Simulation summary

PET-OMat-S (machine-learned potential) run on tetragonal AgCu2Ni in P4/mmm, No. 123 finished: GH = 47.22 GPa, polycrystalline Young's modulus (Hill) = 127.5 GPa, C11 = 177.2 GPa, C12 = 119.4 GPa, C13 = 129.0 GPa, C33 = 168.4 GPa
MACE-MPA-0 (machine-learned potential) run on hexagonal NbC (niobium monocarbide) in P-6m2, No. 187 finished: GH = 81.64 GPa, polycrystalline Young's modulus (Hill) = 226.7 GPa, C11 = 469.6 GPa, C12 = 272.1 GPa, C13 = 247.5 GPa, C33 = 584.0 GPa; vs experimental value: NbC (Fm-3m): shear modulus = 167 GPa (average shear modulus), Young's modulus = 580 GPa
PET-OMat-S+D3(BJ) (machine-learned potential) run on MgPbN2 in R-3m finished: GH = 92.08 GPa, polycrystalline Young's modulus (Hill) = 226.3 GPa, C11 = 300.1 GPa, C12 = 92.48 GPa, C13 = 54.10 GPa, C33 = 258.8 GPa
PET-OMat-S (machine-learned potential) run on orthorhombic CoFeMnNi5 in Pmm2, No. 25 finished: GH = 89.73 GPa, polycrystalline Young's modulus (Hill) = 229.7 GPa, Poisson's ratio (Hill) = 0.280, aggregate compressional wave velocity VP = 5.830 km s⁻¹, polycrystalline transverse sound velocity = 3.224 km s⁻¹, Debye characteristic temperature from elastic data = 478.9 K
MACE-MPA-0 (machine-learned potential) run on trigonal Al3Cu2Ni in P-3m1, No. 164 finished: GH = 42.28 GPa, polycrystalline Young's modulus (Hill) = 115.4 GPa, C11 = 232.2 GPa, C12 = 109.6 GPa, C13 = 84.71 GPa, C33 = 259.8 GPa
MACE-MPA-0 (machine-learned potential) run on orthorhombic Cr2N4TiZr in Pmm2, No. 25 finished: GH = 90.02 GPa, polycrystalline Young's modulus (Hill) = 236.3 GPa, Poisson's ratio (Hill) = 0.312, aggregate compressional wave velocity VP = 7.173 km s⁻¹, polycrystalline transverse sound velocity = 3.746 km s⁻¹, Debye characteristic temperature from elastic data = 585.5 K
PET-MAD-S 1.6 (machine-learned potential) run on ScTiH4 in R-3m finished: GH = 64.99 GPa, polycrystalline Young's modulus (Hill) = 162.4 GPa, C11 = 202.9 GPa, C12 = 62.60 GPa, C13 = 59.19 GPa, C33 = 206.3 GPa
SevenNet-0 (machine-learned potential) run on trigonal C4HfSi3 in P3m1, No. 156, lattice parameters set to TiSi3C4 values finished: GH = 60.61 GPa, polycrystalline Young's modulus (Hill) = 169.3 GPa, C11 = 411.9 GPa, C12 = 199.9 GPa, C13 = 185.1 GPa, C33 = 502.1 GPa